Calculated properties

crystal & space group & case & theory & remark & result \\
\hline
a single Ru adatom at a close-packed step of Ag(100) & - & - & r²SCAN+rVV10 & this method missed its lab check on metal adatoms; the adatom is metastable, as it's lower once it enters or rearranges the surface & adsorption energy at the step's foot, from the free atom (negative if bound) -3.495 eV \\
IrSi (iridium monosilicide) & Pnma & Co in solid solution, chemical potentials bounded by the elemental phases or spontaneous vacancy formation, competing compounds not considered & RPBE on r²SCAN geometries & the same calculation in r2SCAN missed its lab check; this route is in doubt & equilibrium activation energy of diffusion by Si vacancies, from its most stable site (Ir-rich) 3.30 eV; equilibrium activation energy of diffusion by Si vacancies, from its most stable site (Si-rich) 7.28 eV \\
zinc-blende InP & F-43m & N on P's site next to a vacancy of P, charge -1, C1 symmetry, local vibrational mode: the 3rd highest of 3 & HSE06 at r²SCAN's lattice & - & harmonic wavenumber (64-site cell, one k-point) 397 cm-1 \\
4H-SiC(0001) with every top-layer Si capped by one OH & - & reaction O-H* + Si2Cl6 → O-Si(SiCl3)Cl2* + HCl (first ligand exchange; SiCl3 = trichlorosilyl), simulation box cross-sectional area: 0.98 nm2 & transition-state theory on r²SCAN+rVV10 & this method missed its lab check on barriers; on the hexagonally stacked one of this polytype's two terraces & log10 of the rate constant of crossing the barrier in s⁻¹ (from the adsorbed state, 300 °C) -4.0; log10 of the rate constant of crossing the barrier in s⁻¹ (from the adsorbed state, 400 °C) -1.7 \\
clean (110) surface of GaP & - & reaction Sb(CH3)3(g) → Sb(CH3)2* + CH3* (dissociative adsorption; Sb(CH3)2 goes to the P atom and CH3 to the Ga atom) at two bonded surface atoms (bare Ga and bare P), simulation box cross-sectional area: 1.25 nm2 & r²SCAN+rVV10 & - & change in the cell's outward dipole (at the transition state, from the surface before the step) 0.65 e Å; change in the cell's outward dipole (with the products adsorbed, from the surface before the step) 0.50 e Å \\
aqueous oxidation of the Si-H bond of SiH-H on an edge of a ten-atom cage cut from silicon and capped with H, as on a (100) face (a cluster model of silicon) by H2O2 with F⁻ & - & 3 additional explicit water molecules, 1 M preassociated etchant, stepwise oxidation & PBE0-D3(BJ)/SMD//B3LYP-D4 & this method missed its lab check; the change with temperature is unreliable & log10 of the Eyring rate per bond in s⁻¹ (80 °C, 1 mol/L of preassociated etchant) -4.7 \\
amorphous InGaZnO_x (In/Ga/Zn molar ratio 1/3/6) & - & O atom (neighbours Ga at 1.90 Å (which has 4 O), Zn at 1.97 Å (4 O), Zn at 2.02 Å (4 O), Zn at 2.09 Å (4 O); 1.88 Å from the defect) at an O vacancy (charge +2; the missing O was bonded to 1 Ga and 2 Zn; nearest metals Zn at 1.8 Å, Ga at 2.4 Å, Zn at 2.5 Å, Zn at 2.7 Å and Ga at 2.8 Å), convolved with a 1 eV broadening function, energies calibrated on the observed peak of ZnO & r²SCAN with half a core hole & not checked against measurements; a learned potential made the glass; includes a lasting rearrangement of the glass & peak cross-section of the O K-edge absorption (1st of 3 peaks) 1.17 Mb; peak cross-section of the O K-edge absorption (2nd of 3 peaks) 1.20 Mb; peak cross-section of the O K-edge absorption (3rd of 3 peaks) 0.84 Mb \\
bromine transfer from adsorbed SiH$_{2}$Br$_{2}$ to the Si-terminated HfSi(210) surface (b < c < a setting) to form adsorbed SiH$_{2}$Br & - & - & RPBE//rev-vdW-DF2 & it probably has a faster way to split & activation barrier from the adsorbed reactant 0.14 eV; energy of the transition state relative to the gas-phase reactant -0.74 eV \\
Si substituting for Hf near the a-HfO$_{2}$/a-InGa$_{3}$Zn$_{2}$O$_{8}$ interface & - & 0.8 Å into the amorphous HfO2 from interface 2, at a site bonded to 6 O, Fermi level at the VBM of amorphous InGa3Zn2O8, against Si and hcp Hf & HSE & one site in one model; a hybrid's energy for a metal is a doubtful reference; not checked against measurements & formation energy (charge 0) 3.04 eV \\
gallium zinc oxide (amorphous, 1 Ga per 1 Zn) & - & O atom (bonded to 2 Ga and 1 Zn at 1.83 to 1.93 Å), quenched sample no. 6, free of defects & r²SCAN with semicore states & such values missed their lab check; a learned potential made the glass & quadrupole coupling C_Q of ¹⁷O 4.25 MHz \\
α-cristobalite SiO2(101) with 4.9 single silanols per nm² & - & reaction OH* + phenol → OPh* + H2O (surface group's replacement), 1.63 nm² cell & r²SCAN+rVV10 & - & calculated gap of the thin slab with its surface states (after the step, with any gaseous product gone) 4.81 eV \\
reaction Ru(acac)* → Ru(CH$_{3}$C(O)CHC(CH$_{2}$)O)* + H* on Ru(10$\bar{1}$1) & - & acac: acetylacetonate & harmonic transition-state theory on r²SCAN+rVV10//rev-vdW-DF2 & the same calculation in rev-vdW-DF2 missed its lab check on barriers; close to its periodic image, so may depend on the cell's size & log10 of the forward rate constant in s⁻¹ (200 °C) 12.6; log10 of the forward rate constant in s⁻¹ (300 °C) 12.7; log10 of the forward rate constant in s⁻¹ (400 °C) 12.7 \\